Compound	Space group	System	Functional	Remark	Strain perpendicular to the (001) plane [%]
Nb₃Te₂	I4/mmm, #139	biaxially strained by -2% in the (001) plane	r2SCAN+D3(BJ)	-	1.342
chalcopyrite MgSiAs₂	I4̄2d, #122	biaxially strained by -3% in the (001) plane	DFT-HSE06	-	4.012
InAl₄Sb₅	I4̄m2, #119	biaxially strained by -1.6% in the (001) plane	DFT-r2SCAN	-	1.534
WPtAg	P4/nmm, #129	biaxially strained by -1.2% in the (001) plane	DFT-r2SCAN	-	1.177
BeCdSe₂	P4̄m2, #115	biaxially strained by -0.5% in the (001) plane	DFT-r2SCAN	-	0.510
SnGe₄C	I4̄m2, #119	biaxially strained by +0.75% in the (001) plane	DFT-r2SCAN	-	-0.584
rutile HfO₂	-	biaxially strained by -2% in the (001) plane	DFT-r2SCAN	-	1.353
Y₃Co₂Ga	P4/mmm, #123	biaxially strained by -2.25% in the (001) plane	DFT-r2SCAN	-	1.675
TlTeS	P1, #1	biaxially strained by +2.25% in the (001) plane	DFT-r2SCAN	-	-2.280
Zr₂PdSb₃	P4̄m2, #115	biaxially strained by +1.5% in the (001) plane	DFT-r2SCAN	-	-1.286
β-HfMo₂O₈	C2/c, #15	biaxially strained by +1% in the (001) plane	DFT-r2SCAN	-	-0.724
V7Cr	I4/mmm	+3% biaxial strain in the (001) plane	DFT-r2SCAN	-	-3.336
RbCsMgBrCl₃	I4mm, #107	biaxially strained by +2% in the (001) plane	DFT-HSE06	-	-1.414
Al2TeSe4	I4/m	-1% biaxial strain in the (001) plane	DFT-r2SCAN	-	0.292
tetragonal zircon BiVO₄	I4₁/amd, #141	biaxially strained by +1.5% in the (001) plane	DFT-HSE06	-	-0.877
CaAuF₅	P1̄, #2	biaxially strained by +0.5% in the (001) plane	DFT-r2SCAN	-	-0.380
AgZn₂InSe₄	I4̄2m, #121	biaxially strained by -4.5% in the (001) plane	DFT-HSE06	-	5.526
Cu₄Sn	I4/m, #87	biaxially strained by -0.8% in the (001) plane	DFT-r2SCAN	-	1.000
BaZrO₃	I4/mcm, #140	biaxially strained by +3% in the (001) plane	DFT-PBEsol	-	-1.510
Al₂BP₂As	I4̄m2, #119	biaxially strained by -2.4% in the (001) plane	DFT-r2SCAN	-	1.623
CuMnAs	P4/nmm, #129	biaxially strained by -2% in the (001) plane	DFT-PBEsol	not the ground state	1.593
Mg₂Sc₂Ni	I4/mmm, #139	biaxially strained by +2% in the (001) plane	DFT-r2SCAN	-	-2.011
Ti₂Pt₂GeSi	P4̄m2, #115	biaxially strained by +1.2% in the (001) plane	DFT-r2SCAN	-	-1.384
CdSiN₂	I4̄2d, #122	biaxially strained by -1.5% in the (001) plane	DFT-r2SCAN	-	2.043
PdSeO₃	P2₁/m, #11	biaxially strained by -2.4% in the (001) plane	r2SCAN+rVV10	doubtful: the result may have an error that comes from the set-up or the analysis	3.498
Ca₅Se₄Te	I4/m, #87	biaxially strained by -1% in the (001) plane	DFT-r2SCAN	-	0.347
chalcopyrite ZnGeN₂	-	biaxially strained by +0.5% in the (001) plane	DFT-r2SCAN	-	-0.563
La₂TiNbGe₂	P4̄m2, #115	biaxially strained by +1% in the (001) plane	DFT-r2SCAN	-	-1.076
MgHg₄STe₄	I4̄m2, #119	biaxially strained by -0.75% in the (001) plane	DFT-r2SCAN	-	1.080
Fe₂PtPd	P4/mmm, #123	biaxially strained by +0.8% in the (001) plane	DFT-r2SCAN	-	-0.790
GaAlN₂	P4/nmm, #129	biaxially strained by +1.6% in the (001) plane	DFT-r2SCAN	-	-1.381
CuHg₂InSe₄	I4̄, #82	biaxially strained by +1% in the (001) plane	DFT-r2SCAN	-	-1.460